Calculated properties

When the Si-Zr pair (Si_Hf–Zr_Hf) in orthorhombic HfO2 (Pca2_1) (charge -1, spin 1/2, about C1 symmetry, nucleus: Hf with 7 O at 2.11 to 2.25 Å, 3.28 Å from the atom with the most spin) is calculated with PBEsol on HSE06 geometries (remark: the electron may be partly the host's own; the isotropic part lacks core polarization), the ¹⁷⁷Hf isotropic hyperfine parameter a_iso is 11.3 MHz and the ¹⁷⁷Hf anisotropic hyperfine parameter b (A∥ = a + 2b) is 0.85 MHz.